Task: estimate the HSE06+D3(BJ) result for monoclinic NSbTe in P21/c, no. 14 (+1% equibiaxial strain in (001)) (remark: doubtful: the cells may differ in a second way, such as a distortion that only some of them made, so their differences needn't come from the stated change).
Answer: calculated minimum direct band gap 1.298 eV